At the r²SCAN level, Ba3Sr2In2 (R-3m, no. 166) shows a mean Bader atomic volume of barium of 37.9 Å3, a mean Bader atomic volume of strontium of 26.1 Å3 and a mean Bader atomic volume of indium of 68.2 Å3.

At the r2SCAN+rVV10 level, ScTeS (Cmcm, no. 63) shows a volume-specific absorption cross-section σ_abs/V of a small sphere in H₂O (400–700 nm) of 14 μm²/μm³ and a volume-specific absorption cross-section σ_abs/V of a small sphere in H₂O (700–1350 nm) of 7.6 μm²/μm³.

At the r²SCAN level, LiCa3RuO6 (R-3c, no. 167) shows a Pugh's ratio B/G of 1.79, a longitudinal sound velocity of 6.95 km/s, a transverse speed of sound of 3.94 km/s, a vm of 4.38 km/s, a Debye temperature (ΘD) of 570 K and a minimum lattice thermal conductivity κ_min of 1.6 W/(m K).

According to r²SCAN, PbPuTiO6 (P-31c, no. 163) has an effective mass of electrons of 32.00 m₀.

At the HSE level, C17H20AlNS (P-1, no. 2) shows a calculated minimum direct band gap of 3.56 eV and a calculated band gap with SOC of 3.53 eV.

At the r²SCAN level, AgAl2 (P-3m1, no. 164) shows a hyperbolic bandwidth of 0.00 eV and an avg. Im ε_inter for λ from 800 to 2500 nm of 54.

At the r2SCAN+rVV10 level, cubic antiperovskite Ba3SbN shows a shortest Ba–N bond length of 2.74 Å and a shortest Ba–Sb bond length of 3.87 Å.

According to r2SCAN shifted to the HSE06 gap, Sr4N2ClF (R-3m, no. 166) has a long-wavelength index of refraction of 2.06, a high-frequency dielectric constant of 4.24, a real part of the complex refractive index at 589 nm of 2.18, a zero-frequency electronic birefringence Δn(0) of 0.015, an optical birefringence at 589 nm of 0.006 and an Abbe number (νd) of 9.2.